First-principles data

At the r2SCAN+rVV10 level, Ba7Ga4Sb9 (Pmmn) shows a cell volume per atom of 35.0 Å3/atom. According to r2SCAN+U, TlBa2YCu2O7 (P4/mmm) has a cell volume per atom of 14.3 Å3/atom.